compound & symmetry & system & method & result \\
\hline
HfPt2Cu & Pmmn & - & r2SCAN meta-GGA & unit-cell edge length a 4.575 Å; cell length b 5.582 Å; c lattice constant 4.841 Å; theoretical density 16.98 g/cm^3; average nearest-neighbor distance 2.729 Å; shortest interatomic distance 2.721 Å \\
Sc3ZrSb2 & P-4m2 & neutral Zr-on-Sb antisite, 24-atom cell & N12-SX & D(E) averaged from about 0.4 eV below to about 0.4 eV above EF 0.597 states/eV per atom \\
ordered Mg0.125Cd0.125Zn0.75O & #156 & - & HSE06 hybrid DFT & computed largest gap near EF 2.454 eV; computed E_LUMO − E_HOMO 2.454 eV \\
(110)-oriented CaAg2TeSe4 surface & #74 & 11.3 Å film & HSE06 hybrid DFT & valence band maximum below the vacuum level 5.0 eV \\